Simulation summary

[DFT-PBEsol] Sr2RuNbO6 (I4/m, tetragonal), (100) facet, film thickness 11.1 Å: mean distance to the nearest neighbour = 2.049 Å, distance between the film's outermost nuclei = 10.55 Å, shortest distance between two atoms = 1.844 Å
[DFT-PBEsol] Ga2AlAs3 (P3m1, trigonal), neutral antisite As on the Al sublattice (As_{Al}), 24-atom simulation cell, with respect to the elemental phases: formation energy = 2.14 eV
[DFT-PBEsol] Sr3AsCl3 (Pm-3m, cubic), neutral H in an interstitial position (H_{i}), 28-atom simulation cell, with respect to the elemental phases: formation energy = 1.09 eV
[PBE0] HfSnO4 (Pmma, orthorhombic): computed widest gap near the Fermi level = 5.415 eV, computed gap between filled and empty levels = 5.415 eV
[PET-OMat-S+D3(BJ) (machine-learned potential)] HfZrSn2S4Se4 (C2/m, monoclinic): formation energy = -0.91 eV per atom
[DFT-PBE] orthorhombic perovskite BaTiO3, neutral H in an interstitial position (H_{i}), 30-atom supercell: largest shift of a host atom = 0.319 Å
[DFT (LDA)] La2Mn3AuSi4 (C222, orthorhombic), Zn-on-Mn substitution (Zn_{Mn}) (site 3 of 3), 1 out of 9: substitution energy = 0.03 eV
[DFT-PBE] RuNiSnSi (Pmn2_1, orthorhombic), (100) facet, film thickness 7.4 Å: work function = 4.49 eV
[DFT-PBE] AgCuO2 (C2/m), (010) surface, 4.2 Å film: density of states within about 0.2 eV of the Fermi level = 1.166 states/eV per atom
[DFT-PBE] GaAl2AsSb2 (P3m1), (11-20) surface, 8.6 Å film: electron affinity = 4.03 eV
[optB86b-vdW] Zr3C2N (P6_322, hexagonal) (remark: doubtful: it includes the strain energy of another functional's geometry): energy of mixing from ZrN and ZrC in the P63/mmc structure = 18.00 meV/atom
[PET-OMat-S (machine-learned potential)] cubic SrF2 (Fm-3m), Ag substituting for Sr, 1 in 8: substitution energy = 8.87 eV